DFT results

compound, space group, system, theory, computed band gap [eV]
Ga₂AlPSe₃, #8, lattice parameters set to Ga₂AlAsSe₃ values, HSE06, 1.27